Computed values

With DFT-r2SCAN, we obtain for the YSiH(021) surface (No. 63) a surface energy of 1.04 J/m².
Calculations on Rb$_{2}$SnAs$_{2}$O$_{6}$ (No. 164) with r2SCAN+rVV10 yield a formation energy of -1.74 eV/atom.
With DFT-r2SCAN, we obtain for hexagonal yttrium oxide (No. 164) a net magnetization of 0.00 μB/atom.
Calculations on Li2SnTeO6 (Pnn2) with r2SCAN+rVV10 yield an incompressibility of 114 GPa.
Calculations on Rb$_{4}$V$_{2}$O$_{7}$ (No. 12) with r2SCAN+U yield a formation energy of -2.38 eV/atom.
With r2SCAN+rVV10, we obtain for LaIrIn$_{4}$ (No. 63) a density of 9.30 g/cm^3, a decomposition energy ΔE$_{d}$ (compound minus competing phases) of -8 meV atom⁻¹, a cohesive energy of 4.31 eV/atom and an electronic density of states at the Fermi level N(E$_{F}$) of 0.33 per eV per atom.
With DFT-r2SCAN, we obtain for Y$_{2}$Pd$_{3}$Sn$_{5}$ (No. 36) a net magnetization of 0.00 μB/atom.
Calculations on IrBi2 (P-1) with r2SCAN+D4 yield a formation energy of -0.02 eV/atom.
Calculations on the chalcopyrite copper indium sulfide(101) surface with DFT-r2SCAN yield a surface energy of 0.53 J/m².
Experimentally, BaPo (Fm-3m) has a density of 6.3 g/cm³ (halite type). With DFT-HSE06, we obtain for NaCl-type barium polonide a calculated direct band gap of 2.58 eV, a density of 6.19 g/cm^3 and a decomposition energy ΔE$_{d}$ (compound minus competing phases) of -269 meV atom⁻¹.
Calculations on UTcC2 (Pnma) with DFT-r2SCAN yield a net magnetization of 0.27 μB/atom.
Calculations on La2TmSi2 (P4/mbm) with DFT-r2SCAN yield a r2SCAN electron-phonon resistivity at 300 K in the lowest-resistivity direction, including any SOC correction of 126.42 micro-ohm cm.
Calculations on EuIr$_{4}$In$_{2}$Ge$_{4}$ (No. 121) with DFT-r2SCAN yield a thermal-conductivity-weighted median phonon mean free path at 300 K from r2SCAN BTE calculations of 57.0 nm and a four-phonon scattering rate of heat-carrying phonons normalized to their total rate at 300 K (Boltzmann equation, r2SCAN functional) of 4.0 %.
With r2SCAN+DMFT at 600 K with no U on the anions, we obtain for SrNiN (P42/mmc) (double counting: following, bands: r2scan, kelvin: 600, wavelength: 5000) a calculated paramagnetic-state gap in the dynamical mean-field theory calculation of optical properties of 0.0 eV, a reflectance at a wavelength of 5000 nm from dynamical mean-field theory of 78 %, a DMFT absorption coefficient at 5000 nm of 33.0 per μm, a DMFT optical spectral weight below 0.5 eV relative to band theory of 87 %, an α$_{sol}$ (flat surface, DMFT) of 60.7 % and a daylight transmittance of a 10 nm film of the metal from dynamical mean-field theory of 71 %.
Calculations on LiZr$_{3}$Te$_{6}$ (No. 162) (spin-orbit: if heavy) with Ziman's formula (on r2SCAN's electron-phonon coupling, with PBEsol's spin-orbit correction) yield a temperature coefficient of the phonon-limited resistivity at 300 K (r2SCAN, with any spin-orbit correction) of 0.346 % per K.
Calculations on the (001) surface of Ti3Pt2Zn (Pmma) with DFT-r2SCAN yield a surface energy of 1.90 J/m².